Simulation summary

L12 Pd3V by r2SCAN meta-GGA -> single-axis rms displacement u_rms (V, 298 K) 0.077 Å, single-axis rms displacement u_rms (Pd, 298 K) 0.072 Å
FeSr2O3Br (space group P4/nmm, #129) by r²SCAN+U+rVV10 -> single-axis rms displacement u_rms (Sr, 298 K) 0.083 Å, single-axis rms displacement u_rms (Fe, 298 K) 0.070 Å, single-axis rms displacement u_rms (O, 298 K) 0.093 Å, single-axis rms displacement u_rms (Br, 298 K) 0.100 Å
Sc2Ba2O5 (space group P4/mmm, #123) by r2SCAN meta-GGA -> single-axis rms displacement u_rms (Ba, 298 K) 0.097 Å, single-axis rms displacement u_rms (Sc, 298 K) 0.069 Å, single-axis rms displacement u_rms (O, 298 K) 0.109 Å
Rb3I2Cl (space group P-3m1, #164) by r²SCAN+rVV10 -> single-axis rms displacement u_rms (Rb, 298 K) 0.185 Å, single-axis rms displacement u_rms (I, 298 K) 0.187 Å, single-axis rms displacement u_rms (Cl, 298 K) 0.182 Å
Rb3P6N11 (space group P4_132, #213) by r2SCAN meta-GGA -> single-axis rms displacement u_rms (Rb, 298 K) 0.138 Å, single-axis rms displacement u_rms (P, 298 K) 0.062 Å, single-axis rms displacement u_rms (N, 298 K) 0.078 Å
V4SiSe4S4 (space group F-43m, #216) by r2SCAN meta-GGA -> single-axis rms displacement u_rms (V, 298 K) 0.084 Å, single-axis rms displacement u_rms (Si, 298 K) 0.078 Å, single-axis rms displacement u_rms (Se, 298 K) 0.081 Å, single-axis rms displacement u_rms (S, 298 K) 0.088 Å
matlockite (PbClF) by r2SCAN meta-GGA -> single-axis rms displacement u_rms (Pb, 298 K) 0.121 Å, single-axis rms displacement u_rms (Cl, 298 K) 0.125 Å, single-axis rms displacement u_rms (F, 298 K) 0.117 Å
PdBaO2 (space group Cmcm, #63) by r2SCAN meta-GGA -> single-axis rms displacement u_rms (Ba, 298 K) 0.091 Å, single-axis rms displacement u_rms (Pd, 298 K) 0.082 Å, single-axis rms displacement u_rms (O, 298 K) 0.102 Å
AlCu4 (space group P2_13, #198) by r2SCAN meta-GGA -> single-axis rms displacement u_rms (Cu, 298 K) 0.087 Å, single-axis rms displacement u_rms (Al, 298 K) 0.077 Å
GaRuFeTa (space group F-43m, #216) by r2SCAN meta-GGA -> single-axis rms displacement u_rms (Ta, 298 K) 0.050 Å, single-axis rms displacement u_rms (Fe, 298 K) 0.057 Å, single-axis rms displacement u_rms (Ru, 298 K) 0.050 Å, single-axis rms displacement u_rms (Ga, 298 K) 0.061 Å
SrCa2Te3 (space group Immm) by r²SCAN+rVV10 -> single-axis rms displacement u_rms (Sr, 298 K) 0.106 Å, single-axis rms displacement u_rms (Ca, 298 K) 0.112 Å, single-axis rms displacement u_rms (Te, 298 K) 0.103 Å
CaSr3S4 (space group P4/mmm, #123) by r²SCAN+rVV10 -> single-axis rms displacement u_rms (Sr, 298 K) 0.088 Å, single-axis rms displacement u_rms (Ca, 298 K) 0.101 Å, single-axis rms displacement u_rms (S, 298 K) 0.092 Å